Computed values

We ran DFT-r2SCAN on Sc2GeN (space group P63/mmc) and found that its lattice constant a is 3.241 Å, its lattice constant c is 13.49 Å, its density is 4.779 g/cm³, its mean distance to the nearest neighbour is 2.387 Å and its shortest distance between two atoms is 2.232 Å.

When ScIn3Ga2N6 (space group P3m1) is calculated with DFT-r2SCAN, the lattice constant a is 3.415 Å and the lattice constant c is 16.61 Å.

When TiPd3La2Ge4 (space group P-4m2) is calculated with DFT-r2SCAN, the density of states within about 0.4 eV of the Fermi level is 0.459 states/eV per atom.

We ran DFT-r2SCAN on the (11-20) surface of TlGeSbBr6 (space group P312) (3.6 Å film) (remark: doubtful: the cells may differ in a second way, such as a distortion that only some of them made, so their differences needn't come from the stated change) and found that its theoretical smallest direct gap is 2.376 eV.

We ran r2SCAN+rVV10 on the (0001) facet of Cu3Ni2Pt (space group R-3m) (18.8 Å film) and found that its net moment is 0.25 μB per atom.

We ran PET-OMAD-S (machine-learned potential) on Au3AgCa2Si2S8 (space group P2) and found that its highest zone-centre vibration of the computed cell is 511.2 cm⁻¹.

When a neutral Mg-on-Sr antisite (14-fold site) in Sr3Mg4Au4 (space group Immm) (33-atom cell) is calculated with DFT-r2SCAN, the density of states within about 0.4 eV of the Fermi level is 0.448 states/eV per atom.

When a neutral Zn monovacancy (site 2 of 2) in Zn2HgMg3Te6 (space group P3m1) (36-atom cell, from the pure elements) is calculated with N12, the defect formation energy is 2.53 eV.

We ran HSE06+D3(BJ) on a neutral Bi antisite on the Te site in Bi2Sr3S4Te2 (space group R-3m) (33-atom cell) (remark: doubtful) and found that its net spin moment of the cell is 0.500 μB and its largest spin moment on one atom is 0.113 μB.

When PtNi2B (space group Cmcm) is calculated with DFT-PBEsol, the energy of formation is -0.28 eV per atom.

We ran DFT-PBEsol on the (100) surface of LaIrAl3 (space group I4mm) (6.4 Å film) and found that its surface energy is 1.46 J/m².

When Al3PdLa3Si2 (space group P31m) is calculated with r2SCAN+SOC, the density of states within about 0.4 eV of the Fermi level is 0.461 states/eV per atom.

When Bi2Pt17PdSc4 (space group I4mm) is calculated with DFT-PBEsol, the density of states within about 0.4 eV of the Fermi level is 0.507 states/eV per atom.

When Cu substituting for Ru (site 2 of 3) in Ru5Rh2Al7 (space group P2/m) (1 in 10) is calculated with r2SCAN+SOC (remark: doubtful: it includes the strain energy of another functional's geometry), the substitution energy is 0.21 eV.

When PtSn2Se2S4 (space group Cm) is calculated with HSE06+D3, the mean distance from S to its 3 nearest neighbours is 2.490 Å and the mean distance from Se to its 3 nearest neighbours is 2.635 Å.

When the neutral N interstitial in Mo2WTi3B4 (space group Amm2) (30-atom cell) is calculated with r2SCAN+SOC, the density of states within about 0.4 eV of the Fermi level is 0.304 states/eV per atom.

We ran MACE-MPA-0 (machine-learned potential) on the (100) facet of Pd2PuSi2 (space group I4/mmm) (6.1 Å film) (remark: not the ground state) and found that its surface energy is 1.31 J/m².

We ran DFT (LDA) on a free-standing 2D crystal of SnPd5Se2 (space group I4/mmm) (2 layers) and found that its density of states within about 0.2 eV of the Fermi level is 0.460 states/eV per atom.

When the (010) facet of CuAl2 (space group P21/m) (5.6 Å film) is calculated with r2SCAN+D4, the density of states within about 0.2 eV of the Fermi level is 0.356 states/eV per atom.

We ran optB88-vdW on the (100) facet of SnGaAu2La (space group P4/nmm) (9.1 Å film) and found that its density of states within about 0.2 eV of the Fermi level is 0.651 states/eV per atom.

When the (100) facet of TlHgCl (space group P4/nmm) (6.5 Å film) is calculated with TASK, the ionization potential is 5.82 eV.

We ran r2SCAN+D3(BJ)-ATM on Ge replacing P in Ag2HPS4 (space group P1) (1 in 4) and found that its substitution energy is 0.63 eV.

We ran DFT-HSE06 on the (11-20) surface of CaYPt4Sn2 (space group P-6m2) (4.5 Å film) (remark: doubtful) and found that its density of states within about 0.2 eV of the Fermi level is 0.472 states/eV per atom.

We ran DFT-r2SCAN on a neutral Al monovacancy (10-fold site) in AlSr (space group Cmcm) (32-atom cell, Al-rich) and found that its defect formation energy is 1.21 eV.

We ran HSE03 on the (010) facet of CuAuBa2 (space group Amm2) (11.3 Å film) and found that its work function is 2.78 eV.

We ran optB86b-vdW on Pb replacing Mg in Pt2WMg (space group P4/mmm) (1 in 8) and found that its density of states within about 0.4 eV of the Fermi level is 0.532 states/eV per atom.

We ran DFT (LDA) on a (001) thin film of MgNaRbO2 (about 9 Å thick (on the ordered crystal's own axes), with Cs for the outermost Rb) and found that its electron affinity is 1.92 eV.

We ran DFT-HSE06 on the (100) facet of PtCa2O4 (space group Pbam) (11.4 Å film) and found that its surface energy is 1.96 J/m².

When a neutral La antisite on the Ag site in AgPd2La3 (space group R-3c) (24-atom cell, from the pure elements) is calculated with DFT-PBEsol, the defect formation energy is 0.93 eV.

When Fe substituting for Mn in V2MoMn (space group Fm-3m) (1 in 8) is calculated with PET-OMat-S (machine-learned potential), the substitution energy is 0.14 eV.

We ran r2SCAN+D3(BJ)-ATM on a neutral N interstitial in Nb3Rh7 (space group P-1) (30-atom cell, Nb-rich) (remark: doubtful: it includes the strain energy of another functional's geometry) and found that its defect formation energy is -0.33 eV.

We ran vdW-DF2 on a neutral native Zn interstitial in In2Zn3Ba2 (space group C2/m) (28-atom cell, from the pure elements) (remark: doubtful: it includes the strain energy of another functional's geometry) and found that its defect formation energy is 0.33 eV.